| Crystal | Symmetry | Case | Functional | Energy of the lowest unoccupied surface state below the CBM [eV] | Isotropic surface stress f (tensile positive) [N/m] |
|---|---|---|---|---|---|
| NiInGaF6 | P312 | (11-20) slab, top layer F, then F | r²SCAN+U | 1.27 | 0.2 |
| CrVO4-type titanium(III) phosphate | - | (110) slab, top layer P, then O | r²SCAN+U | 1.05 | 3.2 |
| C14H16Ag2F6N6O8S2 | C2/m | (20-1) slab, top layer F, then C, 2 F, 2 O, S, 2 H, OH, O, H, 2 H, CH2 and 3 C | r²SCAN+rVV10 | 0.10 | -0.1 |